{"formula": "Cu24NiSn4W3S32", "sg": "#121", "xc": "r2SCAN", "largest local moment [Bohr magnetons]": 0.69, "magnetic polarization J [T]": 0.00, "abs(P(E_F)) [%]": 57, "energy gain of the FM state over the most stable alternative spin configuration [meV per magnetic atom]": 6}
{"formula": "Fe3Ni", "sg": "Fm-3m", "xc": "r2SCAN", "largest local moment [Bohr magnetons]": 3.06, "magnetic polarization J [T]": 2.37, "abs(P(E_F)) [%]": 60, "energy gain of the FM state over the most stable alternative spin configuration [meV per magnetic atom]": 200}
{"formula": "Gd12TaNb3O28", "sg": "#12", "xc": "r2SCAN", "remark": "the magnetic order is undecided", "largest local moment [Bohr magnetons]": 6.87, "magnetic polarization J [T]": 0.54, "energy gain of the FM state over the most stable alternative spin configuration [meV per magnetic atom]": -2}
{"formula": "MnGaB", "sg": "Cmmm", "xc": "r2SCAN", "largest local moment [Bohr magnetons]": 2.45, "magnetic polarization J [T]": 0.00, "abs(P(E_F)) [%]": 0.00, "energy gain of the FM state over the most stable alternative spin configuration [meV per magnetic atom]": -8}